Simulation summary

Within r2SCAN meta-GGA, intermetallic TiRh5 (Cmmm, no. 65) is found to have a formation energy of -0.44 eV per atom.
Within DFT-LDA, HfNH (F-43m) is found to have a formation energy of -1.49 eV per atom.
Within r2SCAN+rVV10, SnPb4SeTe4 (C2/m, no. 12) (remark: doubtful: it includes the strain energy of another functional's geometry) is found to have a formation energy of -0.49 eV per atom.
intermetallic Ti2Au2InGa3 (Fmmm, no. 69) was studied in r2SCAN meta-GGA, where its formation energy equals -0.36 eV per atom.
Within TM, IrRuGe (P-62m) is found to have a formation energy of -0.06 eV per atom.
Within RPA@r2SCAN, the copper nickel silicide CuNiSi4 (R-3m, no. 166) is found to have a formation energy of 0.06 eV per atom.
Within PBEsol+D3(BJ), PbGeO4 (I-4m2, no. 119) is found to have a formation energy of -1.21 eV per atom.
intermetallic MoIr (Amm2, no. 38) was studied in r2SCAN meta-GGA, where its formation energy equals -0.19 eV per atom.
Within DFT (PBEsol), the indium gallium oxide InGa3O6 (R-3, no. 148) is found to have a formation energy of -1.77 eV per atom.
Within DFT-LDA, the barium cadmium tungsten oxide BaCdW2O8 (I-4m2, no. 119) (remark: doubtful: it includes the strain energy of another functional's geometry) is found to have a formation energy of -2.39 eV per atom.
Within vdW-DF-cx, the calcium palladium germanide CaPdGe (P63/mmc, no. 194) (remark: doubtful: it includes the strain energy of another functional's geometry) is found to have a formation energy of -0.73 eV per atom.
Ru2Si (Fm-3m) was studied in r2SCAN+rVV10, where its formation energy equals -0.11 eV per atom.
Within BLYP, intermetallic Ta3W5 (Pmm2, no. 25) (remark: doubtful: it includes the strain energy of another functional's geometry) is found to have a formation energy of 0.06 eV per atom.
Within r2SCAN meta-GGA, the tungsten titanium silicide WTi3Si4 (Pmm2, no. 25) is found to have a formation energy of -0.36 eV per atom.
Within HSE06 hybrid DFT, TiNbGe2Si2 (F222, no. 22) is found to have a formation energy of -0.50 eV per atom.
K4Ca4BiAs3 (I4mm) was studied in r2SCAN+SOC (remark: doubtful: it includes the strain energy of another functional's geometry), where its formation energy equals -0.99 eV per atom.